{"compound": "tetragonal CoRu₃Pd₄Si₄", "space_group": "I-42m", "method": "BEEF-vdW", "remark": "doubtful: it includes the strain energy of another functional's geometry", "excess enthalpy over a mechanical mixture of P4/nmm CoPdSi and P4/nmm RuPdSi [meV/atom]": 9.135}